Calculated properties

compound, space group, system, theory, remark, result, experiment
a bilayer of α-In2Se3-type Ga2Se3 (fourfold side down) midway between AbBcA BcCaB and AbBcA CaAbC stacking, -, "sites lettered from the bottom, anions in capitals", rev-vdW-DF2, "not checked against measurements; rough, as the gap is nearly or fully closed", potential step ΔV (upper minus lower vacuum) -1961.7 mV, -
clean anatase TiO2(101) surface, -, "F atom (bonded to Ti of the surface) of reacted MoF6 (split into F5Mo (on O and Ti) and F (on Ti)), adsorption density 0.86 nm⁻²", r²SCAN+rVV10, other products may be lower, adsorbate–surface F–Ti bond length 1.78 angstrom; vertical distance above the highest heavy atom of the adsorbate-free surface 1.0 angstrom, -
amorphous InGaZnO4 of low density (5.53 g/cm³), -, "Ga atom (bonded to 4 O; 3.53 Å from the defect) at an O vacancy holding one H (charge -1; as H on metal; the missing O was bonded to 1 In and 2 Ga; nearest metals Ga at 1.6 Å, In at 2.3 Å, Ga at 2.6 Å, Zn at 3.5 Å and Ga at 3.5 Å)", LAK on r²SCAN geometries, "such values missed their lab check; a learned potential made the glass; metals trap two of the electrons, and in HSE06 such forms are almost never as stable as charge +1; includes a lasting rearrangement of the glass", ⁷¹Ga quadrupole coupling constant (C_Q) 11.7 MHz, -
Hf(NEtMe)4 adsorbed on β-Si3N4(0001) with 6.0 OH and 6.0 NH per nm², -, "intact molecule, surface coverage 0.67 nm^-2", ωB97M-V//r²SCAN+rVV10, "not checked against measurements; the surface is metastable, as it has a lower form; at best metastable, as a reacted form is lower in r2SCAN+rVV10", "adsorption energy, defined as E(adsorbate/surface) − E(surface) − E(free adsorbate) -1.06 eV", -
H interstitial in 2:1:3 (In:Ga:Zn) amorphous In-Ga-Zn oxide, -, "charge state +1, hydroxyl group, O–In bonds 2.20 and 2.40 Å, O–Zn bond 2.26 Å, nearest H···O contact 1.64 Å", r2SCAN, a learned potential made the glass; this method's wavenumbers just missed their lab check, harmonic ν(O-H) 2913 cm-1; d(O–H) 1.005 angstrom; Bader charge on H 0.61 e, -
Rh thermal ALD on Rh(111) with RhF6 as the precursor and Si2H6 as the co-reactant, -, "doses: 10 Pa for 2 s then 100 Pa for 10 s, with 5 s purges", a mean-field microkinetic model on r²SCAN+rVV10//rev-vdW-DF2 (worse than guessing on published processes), "this model missed its lab check; some by-products' volatility is assumed; saturation is unsure, as dense layers rebuild the surface; the slab's lower magnetic state isn't used; near this end, the outcome rests on a by-product's vapour pressure, which is very unsure", minimum ALD-window substrate temperature (50–400 °C scanned) 200 °C, -
substitutional F at the O site in a-InGaZnO with In:Ga:Zn = 3:2:1, -, "O position, pre-defect bond distances (Å): 1.88 (Ga), 1.98 (Zn), 2.36 (In), 2.58 (In)", r2SCAN, a learned potential made the glass; not checked against measurements; one site in one model; includes a lasting rearrangement of the glass, (+1/-1) CTL below the CBM -0.77 eV, -
first transition state in the aqueous cleavage of the Si-Si bond of SiH2(SiH3)-SiH3 (a cluster model of silicon) by HF2⁻, -, "3 further explicit waters, etchant at 1 mol/L, associative path; at this point: Si-F forms and 2 H transfers", B3LYP-D4/C-PCM, -, "Si–Si(leaving group) distance 2.341 angstrom; imaginary frequency (absolute value) 151 cm-1; r(Si–F, forming) 2.133 angstrom; attack angle relative to the bond to the leaving group 87 degrees", -
amorphous In-Ga-Zn-O (In:Ga:Zn = 4:1:1), -, "O atom (bonded to 3 In and 1 Zn; 2.80 Å from the defect) at an O vacancy (charge +2; the missing O was bonded to 3 In and 1 Zn; nearest metals In at 2.3 Å, In at 2.4 Å, In at 2.4 Å, Zn at 2.7 Å and Ga at 3.6 Å)", r2SCAN, "not checked against measurements; a learned potential made the glass; includes a lasting rearrangement of the glass; without the cell's charged background, about 0.2 eV higher per unit of positive charge; with the core hole its sign may differ", initial-state O 1s core-level shift (CLS) from the mean O binding energy in the defect-free film 0.37 eV; initial-state O 1s core-level shift (CLS) from the same atom's binding energy in the pristine structure 0.57 eV, -
"hydroxylated monoclinic ZrO2(-111), with 4.5 bridging OH per nm²", -, "reaction O-H* + MoO2Cl2 → O-MoO2Cl* + HCl at a full inhibitor layer of butanal (bound by butanal + H* → C4H9O*; 3.0 per nm²), 1.33 nm² cell", r²SCAN+rVV10, "not checked against measurements; a lower path may exist; from a constrained structure, not a true saddle; the top may be a constrained point on the way into the layer", "transition-state energy relative to the separated reactants -0.43 eV; ΔE‡ shift of the TS level by the inhibitor (inhibited − uninhibited, best site on each) 1.74 eV", -
wurtzite-phase Zn0.67Mg0.33O(0001) layer between two iridium (111) contacts held at the same potential, -, "8 cation planes thick, ordered alloy with zigzag chains of the rarer cation, fcc Ir strained to fit the film, abrupt single-domain model, at the interface that the polarization points away from", r²SCAN+rVV10, not checked against measurements, areal density of contacts between oxygen in the film and iridium in the electrode 11.0 per nm²; shortest contact distance between film O and electrode Ir atoms 2.18 angstrom; average O(film)–Ir(electrode) bond length 2.19 angstrom; areal density of contacts between zinc in the film and iridium in the electrode 3.7 per nm²; shortest contact distance between film Zn and electrode Ir atoms 2.63 angstrom; average Zn(film)–Ir(electrode) bond length 2.63 angstrom, -
tetragonal Al3Zr, I4/mmm, "substitutional Ni (Ni_Zr) in the off-centre configuration, D0_23 structure", r²SCAN + defect scattering theory, not checked against measurements, "Δρ0,avg/c in the dilute limit 48.2 μΩ cm per at.%; a-axis residual resistivity per atomic percent in the dilute limit 36.6 μΩ cm per at.%; Δρ0,c per at.% in the dilute limit 71.4 μΩ cm per at.%", -
HfZrO4, Pc, "W on Hf's site, an ordered alloy, in its lowest form at each charge", HSE06, the supercell may bias an open shell's anisotropy; not checked against measurements, "formation energy change ΔE_form at the VBM for defect charge +1 and a -1.5% hydrostatic change in cell volume -96 meV; formation energy change ΔE_form at the VBM for defect charge +1 and a +1.5% hydrostatic change in cell volume 83 meV; change in defect formation energy at -2% biaxial strain in the (001) plane for charge state +1, with the Fermi level at the VBM -184 meV; formation energy relative to the unstrained crystal at -1% strain under [100] uniaxial stress, charge +1, Fermi energy at the valence band edge -4 meV; formation energy relative to the unstrained crystal at +1% strain under [100] uniaxial stress, charge +1, Fermi energy at the valence band edge -1 meV", -
"α-AlF3(01-12), five-coordinated site", -, "ligand transfer F* + SiCl4 → Cl* + SiFCl3, which hands Cl to a top Al atom (originally bonded to 5 F), simulation cell with a 1.92 nm² cross-section parallel to the surface", HSE06-D3(BJ)//r²SCAN+rVV10, r2SCAN+rVV10 missed its lab check on barriers; this method's largest rise lies between other states, reaction barrier with respect to the adsorbed reactant 0.30 eV; transition-state energy relative to the separated reactants -0.34 eV; reverse barrier from the adsorbed products 0.12 eV, -
a C dangling bond (backed by three Si) with added F near the interface of SiO2 on the polar faces of 4H-SiC (model 3), -, "0.9 Å into the 4H-SiC from interface 2, the C face, (000-1), of 4H-SiC against SiO2", HSE06, "one site in one model; the site was built around H, so may be tight; a lower structure may be missing; not checked against measurements", "F binding energy at fixed charge state q = 0 (free-atom reference, positive = bound) 4.03 eV; binding energy with respect to free atomic fluorine (positive when bound) for EF at the valence band edge of 4H-SiC 4.03 eV; fluorine binding energy referenced to the isolated atom (Fermi energy at the center of the 4H-SiC bandgap, positive if favorable) 4.03 eV; BE w.r.t. free F atom (positive = bound, EF at 4H-SiC CB edge) 2.71 eV", -
Ni2Si, Pnma, "(111) surface, outer planes as cut: Ni/Ni/Ni/Ni at depths of 0.0/0.2/0.3/0.4 Å, axes: 5.0 × 3.7 × 7.0 Å", r²SCAN+rVV10//rev-vdW-DF2, not checked against measurements, work function Φ 4.78 eV, Ni2Si (Pnma): work function = 4.94 eV
GaN, -, "N interstitial paired with a B-on-Ga substitution, charge 0, spin 1/2, about Cs symmetry, nucleus: Ga with 4 N at 1.91 to 1.95 Å, 3.64 Å from the atom with the most spin, mean of 2 alike", r²SCAN on HSE06 geometries, -, ⁶⁹Ga quadrupole coupling constant -10.4 MHz; integrated spin magnetization in the atom's Voronoi volume 0.001 electrons, -
rearranged configuration of the OH-covered amorphous Al2O3 surface after exchange of 1.8 OH groups per nm² for Cl, -, simulation cell with a 1.11 nm² cross-section parallel to the surface, RPBE//r²SCAN+rVV10, "a rebuilt layer, which a real surface needn't reach; one patch of a glass that a learned potential made", "change in vacuum level on surface modification, aligned to the potential in the slab interior 1.40 eV", -
PH3 over fluorinated β-Ga2O3(010) bearing F at 2.9 nm⁻² in terminal and 8.7 nm⁻² in bridging sites, -, "intact molecule, surface coverage 0.73 nm^-2", rev-vdW-DF2//r²SCAN+rVV10, "not checked against measurements; the surface is metastable, as it has a lower form; a bond of the surface opens", "adsorption energy, defined as E(adsorbate/surface) − E(surface) − E(free adsorbate) -1.30 eV", -
gaseous Ni(CO)3(SMe2)⁻, -, "doublet, in loosely held pieces, anion of: tricarbonyl(dimethyl sulfide)nickel", ωB97X-D3(BJ), -, shortest nickel–carbon distance 1.772 angstrom; Ni–S separation 4.812 angstrom, -
gaseous ZnCl(O2CH), -, name: chloro(formato)zinc, ωB97X-D3(BJ), -, Zn–Cl separation 2.099 angstrom; central atom–ligand distance d(Zn–O) 2.031 angstrom; Cl-Zn-O bond angle 147 degrees; ∠O–Zn–O 65 degrees, -
niobium interstitial in amorphous TiN, -, "relaxed from the largest voids, site-averaged", RPBE on r²SCAN geometries, the same calculation in r2SCAN missed its lab check; a learned potential made the glass; other atoms move most in some hops; some hops don't start from their lowest state; the glass settled further at some sites; single hops understate the barrier to diffusion, lowest barrier for a single hop 1.81 eV; saddle-point solution energy of the lowest-barrier hop vs. bulk Nb 1.77 eV, -
solid SbF3, -, "molecular crystal, space group Ama2, 2 formula units per primitive cell", r²SCAN+rVV10//rev-vdW-DF2, "the same calculation in rev-vdW-DF2 missed its lab check on differences between like compounds; melting and decomposition are ignored; the crystal's bond lengths may be wrong, to judge by measurements", log10 vapour pressure (Pa) at 25 °C -6.9; log10 vapour pressure (Pa) at 150 °C -0.7; log10 vapour pressure (Pa) at 200 °C 0.9; log10 vapour pressure (Pa) at 250 °C 2.1; sublimation point at 1 Torr 523 K, -
the Si adatom on Si-terminated MnP-type PdSi(011), -, "ideal cut, lowest-energy termination", PBEsol + transition-state theory with r²SCAN vibrations, the same calculation in r2SCAN missed its lab check on pure metals' adatoms; this ideal face wouldn't be stable in equilibrium, "log10 of the defect diffusivity perpendicular to [100] in cm²/s at 300 °C -6.3; base-10 logarithm of the surface mass-transport coefficient δD in cm³ s⁻¹ across [100] at 100 °C, stoichiometric material -20.0; base-10 logarithm of the surface mass-transport coefficient δD in cm³ s⁻¹ across [100] at 300 °C, stoichiometric material -16.3; base-10 logarithm of the surface mass-transport coefficient δD in cm³ s⁻¹ across [100] at 400 °C, stoichiometric material -15.3", -